B2GP-PLYP-D3(BJ)//ωB97X-D3(BJ) run on gas-phase electron-impact dissociative ionization CFI₃ + e⁻ → I⁺ + CFI₂ + 2e⁻ (remark: this method's mean absolute error is over its lab check's limit) finished: thermodynamic energy threshold E_thr at 0 K = 12.10 eV
r2SCAN-D4//ωB97X-D3(BJ) run on gas-phase dissociative electron attachment e⁻ + InH2(iPr) → InH2⁻ + iPr (remark: not checked against measurements) finished: thermodynamic energy threshold E_thr at 0 K = 0.68 eV
CCSD(T)//ωB97X-D3(BJ) run on reaction SiOCl(OH)(g) + e⁻ → SiOCl(g) + OH⁻(g) (remark: not checked against measurements) finished: thermodynamic energy threshold E_thr at 0 K = 3.50 eV
r2SCAN-D4//ωB97X-D3(BJ) run on the gas-phase dissociative ionization e⁻ + GeH2F → GeH2 + F⁺ + 2 e⁻ (remark: not checked against measurements) finished: thermodynamic energy threshold E_thr at 0 K = 21.94 eV
PBE0-D3(BJ)//ωB97X-D3(BJ) run on gas-phase dissociative ionization e⁻ + GaMe(CF3) → Ga(CF3) + CH3⁺ + 2 e⁻ (remark: not checked against measurements) finished: thermodynamic energy threshold E_thr at 0 K = 11.36 eV
r2SCAN-D4//ωB97X-D3(BJ) run on gas-phase DEA reaction SiHFBr + e⁻ → SiFBr⁻ + H (remark: not checked against measurements) finished: thermodynamic energy threshold E_thr at 0 K = 1.01 eV
r2SCAN-D4//ωB97X-D3(BJ) run on the gas-phase ion-pair formation e⁻ + BH(OtBu) → BH⁻ + OtBu⁺ (rearranged) + e⁻ (remark: not checked against measurements) finished: thermodynamic energy threshold E_thr at 0 K = 10.88 eV
B2GP-PLYP-D3(BJ)//ωB97X-D3(BJ) run on gas-phase dissociative electron attachment e⁻ + Ru(dmbd)(CO) → Ru(dmbd)⁻ + CO, dmbd: 2,3-dimethylbutadiene (remark: not checked against measurements) finished: thermodynamic energy threshold E_thr at 0 K = 2.10 eV
CCSD(T)//ωB97X-D3(BJ) run on reaction InCl₂(NH₂)(g) + e⁻ → InCl₂(g) + NH₂⁻(g) (remark: not checked against measurements) finished: thermodynamic energy threshold E_thr at 0 K = 2.26 eV
ωB97M-V//ωB97X-D3(BJ) run on the gas-phase dissociative electron attachment e⁻ + SiF3(OMe) → SiF3⁻ + OCH3 (remark: not checked against measurements) finished: thermodynamic energy threshold E_thr at 0 K = 2.84 eV
r2SCAN-D4//ωB97X-D3(BJ) run on the gas-phase dissociative ionization e⁻ + MeNHNH2 → N2H3 + CH3⁺ + 2 e⁻, parent molecule: methylhydrazine finished: thermodynamic energy threshold E_thr at 0 K = 12.54 eV
CCSD(T)//ωB97X-D3(BJ) run on neutral Cl loss channel in DEA to gaseous AlCl₂(NH₃) leaving AlCl(NH₃)⁻ as a loosely bound complex (remark: not checked against measurements) finished: thermodynamic energy threshold E_thr at 0 K = 3.82 eV
PBE0-D3(BJ)//ωB97X-D3(BJ) run on the gas-phase ion-pair formation e⁻ + AlMe2(OEt) → AlMe2⁺ + OEt⁻ + e⁻ (remark: not checked against measurements) finished: thermodynamic energy threshold E_thr at 0 K = 9.42 eV
CCSD(T)//ωB97X-D3(BJ) run on gas-phase TeH⁺ production via e⁻ + TeH(SiH₃) → TeH⁺ + SiH₃ + 2e⁻ (remark: not checked against measurements) finished: thermodynamic energy threshold E_thr at 0 K = 11.59 eV
B2GP-PLYP-D3(BJ)//ωB97X-D3(BJ) run on gas-phase ScCl₃⁺ production via e⁻ + ScCl₃(PH₃) → ScCl₃⁺ + PH₃ + 2e⁻ (remark: not checked against measurements) finished: thermodynamic energy threshold E_thr at 0 K = 11.98 eV
B2GP-PLYP-D3(BJ)//ωB97X-D3(BJ) run on the gas-phase dissociative ionization e⁻ + Sn(SiH3) → Sn + SiH3⁺ + 2 e⁻ (remark: not checked against measurements; an atom's spin-orbit lowering may be too small) finished: thermodynamic energy threshold E_thr at 0 K = 10.19 eV
CCSD(T)//ωB97X-D3(BJ) run on gas-phase dissociative electron attachment e⁻ + Ph → C6H4 (SMILES c1ccccc#1) + H⁻, parent molecule: phenyl radical (remark: not checked against measurements) finished: thermodynamic energy threshold E_thr at 0 K = 2.74 eV
CCSD(T)//ωB97X-D3(BJ) run on the gas-phase dissociative ionization e⁻ + GeMe2F → GeMe2 + F⁺ + 2 e⁻ (remark: not checked against measurements; a structure keeps a stray imaginary mode) finished: thermodynamic energy threshold E_thr at 0 K = 21.68 eV
B2GP-PLYP-D3(BJ)//ωB97X-D3(BJ) run on the gas-phase ion-pair formation e⁻ + GeH2(NMe3) → GeH2⁻ + NMe3⁺ + e⁻ (remark: not checked against measurements) finished: thermodynamic energy threshold E_thr at 0 K = 7.94 eV
PBE0-D3(BJ)//ωB97X-D3(BJ) run on gas-phase dissociative electron attachment e⁻ + SiMe2(OiPr) → SiMe(OiPr) + CH3⁻ (remark: not checked against measurements) finished: thermodynamic energy threshold E_thr at 0 K = 2.39 eV
CCSD(T)//ωB97X-D3(BJ) run on reaction GeCl(NH₂)₃(g) + e⁻ → GeCl(NH₂)₂(g) + NH₂⁻(g) (remark: not checked against measurements) finished: thermodynamic energy threshold E_thr at 0 K = 3.06 eV
B2GP-PLYP-D3(BJ)//ωB97X-D3(BJ) run on gas-phase TiF₂⁺ production via e⁻ + TiF₂(NH₂) → TiF₂⁺ + NH₂ + 2e⁻ (remark: not checked against measurements) finished: thermodynamic energy threshold E_thr at 0 K = 11.97 eV
ωB97M-V//ωB97X-D3(BJ) run on gas-phase DEA reaction H₂CN + e⁻ → CH₂⁻ + N, parent molecule: methaniminyl radical (remark: not checked against measurements) finished: thermodynamic energy threshold E_thr at 0 K = 5.85 eV
r2SCAN-D4//ωB97X-D3(BJ) run on dissociative ionization of gaseous AlCl by electron impact to give Al + Cl⁺ + 2 e⁻ (remark: not checked against measurements) finished: thermodynamic energy threshold E_thr at 0 K = 18.17 eV
ωB97M-V//ωB97X-D3(BJ) run on gas-phase dissociative ionization e⁻ + Zr(allyl)Cl3 → ZrCl3 + allyl⁺ + 2 e⁻ (remark: not checked against measurements) finished: thermodynamic energy threshold E_thr at 0 K = 10.74 eV
B2GP-PLYP-D3(BJ)//ωB97X-D3(BJ) run on gas-phase dissociative ionization e⁻ + AsH2(OEt) → AsH(OEt) + H⁺ + 2 e⁻ (remark: not checked against measurements) finished: thermodynamic energy threshold E_thr at 0 K = 16.47 eV
PBE0-D3(BJ)//ωB97X-D3(BJ) run on dissociative electron capture by gaseous V(NH₂)₄ to form the V(NH₂)₃⁻ anion and neutral NH₂ (remark: not checked against measurements) finished: thermodynamic energy threshold E_thr at 0 K = 2.75 eV
PBE0-D3(BJ)//ωB97X-D3(BJ) run on e + TaHF₂ → H + TaF₂+ + 2e (dissociative ionization, gas phase) (remark: not checked against measurements; a ground state's spin is unsure) finished: thermodynamic energy threshold E_thr at 0 K = 11.16 eV
PBE0-D3(BJ)//ωB97X-D3(BJ) run on gas-phase electron-impact dissociative ionization FeI₂(CO)₄ + e⁻ → FeI₂(CO)₃⁺ (rearranged) + CO + 2e⁻ (remark: not checked against measurements; a ground state's spin is unsure; lacks the spin-orbit correction) finished: thermodynamic energy threshold E_thr at 0 K = 9.77 eV
ωB97M-V//ωB97X-D3(BJ) run on the gas-phase dissociative ionization e⁻ + InMe3(NHMe2) → InMe2(NHMe2) + CH3⁺ + 2 e⁻ (remark: not checked against measurements) finished: thermodynamic energy threshold E_thr at 0 K = 12.62 eV
ωB97M-V//ωB97X-D3(BJ) run on gas-phase DEA reaction SnF₃I + e⁻ → SnF₃⁻ + I (remark: not checked against measurements) finished: thermodynamic energy threshold E_thr at 0 K = -1.75 eV
B2GP-PLYP-D3(BJ)//ωB97X-D3(BJ) run on gas-phase dissociative electron attachment e⁻ + TaEtCl2 → TaEtCl + Cl⁻ (remark: not checked against measurements; a ground state's spin is unsure) finished: thermodynamic energy threshold E_thr at 0 K = 1.25 eV